Calculated properties

monoclinic Ca3Ga2N4 in C2/c, #15, conduction electrons | r2SCAN with spin–orbit coupling | highest power factor over relaxation time (300 K) 4.1 ×10¹⁰ W/(m K² s) | highest power factor over relaxation time (600 K) 14 ×10¹⁰ W/(m K² s) | highest power factor over relaxation time (900 K) 25 ×10¹⁰ W/(m K² s)
MoS2 in P63/mmc, electrons | r2SCAN with spin–orbit coupling | highest power factor over relaxation time (300 K) 23 ×10¹⁰ W/(m K² s) | highest power factor over relaxation time (600 K) 61 ×10¹⁰ W/(m K² s) | highest power factor over relaxation time (900 K) 87 ×10¹⁰ W/(m K² s)
luneburgite Mg3[BPO4(OH)3]2·6H2O, holes | r2SCAN with spin–orbit coupling (remark: The holes are so heavy that they may hop rather than move in bands, which the calculation assumes) | highest power factor over relaxation time (300 K) 3.8 ×10¹⁰ W/(m K² s) | highest power factor over relaxation time (600 K) 3.7 ×10¹⁰ W/(m K² s) | highest power factor over relaxation time (900 K) 3.8 ×10¹⁰ W/(m K² s)
LuCuO2 in R-3m, electrons | HSE06 with spin–orbit coupling | highest power factor over relaxation time (with a coefficient of at least 100 microvolt per K, 300 K) 14 ×10¹⁰ W/(m K² s)
triclinic Bi3O12SbW2 in P1, #1, conduction electrons | r2SCAN with spin–orbit coupling | highest power factor over relaxation time (300 K) 6.2 ×10¹⁰ W/(m K² s) | highest power factor over relaxation time (600 K) 13 ×10¹⁰ W/(m K² s) | highest power factor over relaxation time (900 K) 21 ×10¹⁰ W/(m K² s)
rhombohedral Lu2(CN2)3 (lutetium carbodiimide) in R-3c, #167, holes | r2SCAN with spin–orbit coupling | highest power factor over relaxation time (300 K) 25 ×10¹⁰ W/(m K² s) | highest power factor over relaxation time (600 K) 36 ×10¹⁰ W/(m K² s) | highest power factor over relaxation time (900 K) 38 ×10¹⁰ W/(m K² s)
monoclinic BBrMg2N2 in C2/c, #15, holes | r2SCAN with spin–orbit coupling | highest power factor over relaxation time (300 K) 14 ×10¹⁰ W/(m K² s) | highest power factor over relaxation time (600 K) 25 ×10¹⁰ W/(m K² s) | highest power factor over relaxation time (900 K) 31 ×10¹⁰ W/(m K² s)
monoclinic Mg2SeTe in Cm, #8, conduction electrons | HSE06 with spin–orbit coupling | highest power factor over relaxation time (300 K) 3.1 ×10¹⁰ W/(m K² s) | highest power factor over relaxation time (600 K) 12 ×10¹⁰ W/(m K² s) | highest power factor over relaxation time (900 K) 23 ×10¹⁰ W/(m K² s)
trigonal CdHgTe2 in P3m1, #156, holes | r2SCAN with spin–orbit coupling (remark: The undoped crystal's own electrons and holes change the coefficient by 10 μV/K or more up to 10¹⁹ per cm³ at 300 K, up to 10¹⁹ at 600 K and up to 10²⁰ at 900 K, and the second set's often at heavier doping and lower temperature too. Those values, of which some even have their sign reversed, hang on the gap, and on giving electrons and holes the same relaxation time. r2SCAN usually makes a gap too narrow. HSE06 gives these bands a gap of 0.34 eV) | highest power factor over relaxation time (300 K) 4.0 ×10¹⁰ W/(m K² s) | highest power factor over relaxation time (600 K) 12 ×10¹⁰ W/(m K² s) | highest power factor over relaxation time (900 K) 21 ×10¹⁰ W/(m K² s)
monoclinic Al3N4Sc in Cm, #8, conduction electrons | r2SCAN with spin–orbit coupling | highest power factor over relaxation time (300 K) 16 ×10¹⁰ W/(m K² s) | highest power factor over relaxation time (600 K) 41 ×10¹⁰ W/(m K² s) | highest power factor over relaxation time (900 K) 58 ×10¹⁰ W/(m K² s)
orthorhombic BaO5Y2Zn in Pnma, #62, conduction electrons | HSE06 with spin–orbit coupling | highest power factor over relaxation time (300 K) 7.2 ×10¹⁰ W/(m K² s) | highest power factor over relaxation time (600 K) 16 ×10¹⁰ W/(m K² s) | highest power factor over relaxation time (900 K) 24 ×10¹⁰ W/(m K² s)
AsSe2 in C2/m, electrons | HSE06 with spin–orbit coupling | highest power factor over relaxation time (300 K) 5.8 ×10¹⁰ W/(m K² s) | highest power factor over relaxation time (600 K) 19 ×10¹⁰ W/(m K² s) | highest power factor over relaxation time (900 K) 35 ×10¹⁰ W/(m K² s)
defect chalcopyrite mercury thiogallate, conduction electrons | r2SCAN with spin–orbit coupling | highest power factor over relaxation time (with a coefficient of at least 100 microvolt per K, 900 K) 9.7 ×10¹⁰ W/(m K² s)
monoclinic Ca3Sb4Sr2 in P21/c, #14, holes | r2SCAN with spin–orbit coupling (remark: The undoped crystal's own electrons and holes change the coefficient by 10 μV/K or more up to 10¹⁸ per cm³ at 300 K, up to 10²⁰ at 600 K and up to 10²⁰ at 900 K, and the second set's often at heavier doping and lower temperature too. Those values, of which some even have their sign reversed, hang on the gap, and on giving electrons and holes the same relaxation time. r2SCAN usually makes a gap too narrow. HSE06 gives these bands a gap of 0.52 eV) | highest power factor over relaxation time (300 K) 8.6 ×10¹⁰ W/(m K² s) | highest power factor over relaxation time (600 K) 21 ×10¹⁰ W/(m K² s) | highest power factor over relaxation time (900 K) 21 ×10¹⁰ W/(m K² s)
rhombohedral Bi2S2Te in R3m, #160, conduction electrons | HSE06 with spin–orbit coupling | highest power factor over relaxation time (300 K) 1.9 ×10¹⁰ W/(m K² s) | highest power factor over relaxation time (600 K) 6.3 ×10¹⁰ W/(m K² s) | highest power factor over relaxation time (900 K) 12 ×10¹⁰ W/(m K² s)
monoclinic ScAlO3 (scandium aluminate) in P21/m, #11, holes | r2SCAN with spin–orbit coupling | highest power factor over relaxation time (300 K) 27 ×10¹⁰ W/(m K² s) | highest power factor over relaxation time (600 K) 42 ×10¹⁰ W/(m K² s) | highest power factor over relaxation time (900 K) 45 ×10¹⁰ W/(m K² s)
orthorhombic inverse perovskite OSiSr3, conduction electrons | r2SCAN with spin–orbit coupling (remark: The undoped crystal's own electrons and holes change the coefficient by 10 μV/K or more up to 10¹⁸ per cm³ at 600 K and up to 10¹⁹ at 900 K, and the second set's often at heavier doping and lower temperature too. Those values hang on the gap, and on giving electrons and holes the same relaxation time. r2SCAN usually makes a gap too narrow. HSE06 gives these bands a gap of 0.71 eV) | highest power factor over relaxation time (300 K) 4.4 ×10¹⁰ W/(m K² s) | highest power factor over relaxation time (600 K) 13 ×10¹⁰ W/(m K² s) | highest power factor over relaxation time (900 K) 22 ×10¹⁰ W/(m K² s)
CaMoO4 in I41/amd, electrons | r2SCAN with spin–orbit coupling | highest power factor over relaxation time (300 K) 4.4 ×10¹⁰ W/(m K² s) | highest power factor over relaxation time (600 K) 12 ×10¹⁰ W/(m K² s) | highest power factor over relaxation time (900 K) 18 ×10¹⁰ W/(m K² s)
monoclinic AsGa3Se3 in Cm, #8, holes | r2SCAN with spin–orbit coupling (remark: The undoped crystal's own electrons and holes change the coefficient by 10 μV/K or more up to 10¹⁸ per cm³ at 900 K, and the second set's often at heavier doping and lower temperature too. Those values hang on the gap, and on giving electrons and holes the same relaxation time. r2SCAN usually makes a gap too narrow. HSE06 gives these bands a gap of 1.31 eV) | highest power factor over relaxation time (300 K) 15 ×10¹⁰ W/(m K² s) | highest power factor over relaxation time (600 K) 26 ×10¹⁰ W/(m K² s) | highest power factor over relaxation time (900 K) 32 ×10¹⁰ W/(m K² s)
CsClO3 in R3m, holes | r2SCAN with spin–orbit coupling | highest power factor over relaxation time (300 K) 7.7 ×10¹⁰ W/(m K² s) | highest power factor over relaxation time (600 K) 13 ×10¹⁰ W/(m K² s) | highest power factor over relaxation time (900 K) 13 ×10¹⁰ W/(m K² s)
monoclinic Cu2HgSSe3Sn in Cm, #8, conduction electrons | HSE06 with spin–orbit coupling | highest power factor over relaxation time (300 K) 0.95 ×10¹⁰ W/(m K² s) | highest power factor over relaxation time (600 K) 3.1 ×10¹⁰ W/(m K² s) | highest power factor over relaxation time (900 K) 8.5 ×10¹⁰ W/(m K² s)
orthorhombic MgO5Sn2 in Cmcm, #63, holes | r2SCAN with spin–orbit coupling | highest power factor over relaxation time (300 K) 21 ×10¹⁰ W/(m K² s) | highest power factor over relaxation time (600 K) 32 ×10¹⁰ W/(m K² s) | highest power factor over relaxation time (900 K) 36 ×10¹⁰ W/(m K² s)
rhombohedral Nb2Ru3Sn2 in R3m, #160, holes | HSE06 with spin–orbit coupling | highest power factor over relaxation time (300 K) 16 ×10¹⁰ W/(m K² s) | highest power factor over relaxation time (600 K) 37 ×10¹⁰ W/(m K² s) | highest power factor over relaxation time (900 K) 59 ×10¹⁰ W/(m K² s)
K2LiVO4 in C2/m, electrons | HSE06 with spin–orbit coupling (remark: The electrons are so heavy that they may hop rather than move in bands, which the calculation assumes) | highest power factor over relaxation time (300 K) 7.9 ×10¹⁰ W/(m K² s) | highest power factor over relaxation time (600 K) 8.2 ×10¹⁰ W/(m K² s) | highest power factor over relaxation time (900 K) 7.2 ×10¹⁰ W/(m K² s)